Computed values

crystal	case	theory	remark	Bader charge of the reacting Hf atom at the transition state [e]	Bader charge of the reacting O atom at the transition state [e]
chlorinated monoclinic HfO2(-111), with 2.3 terminal Cl and 6.9 bridging Cl per nm²	etch step *HfCl2 + *O + HF(g) + HF(g) → *HfCl2-F + *O-H + HF(g), where F is shared with Hf (HF splitting its H-F bond over HfCl2 and O, with a second HF as the proton's relay), at a site where one Hf atom starts bonded to O at 1.98, O at 2.03, O at 2.06, O at 2.17, O at 2.31, Cl at 2.42, Cl at 2.73 Å, 1.31 nm² cell	r²SCAN+rVV10	includes the strain of a crowded layer	2.66	-1.36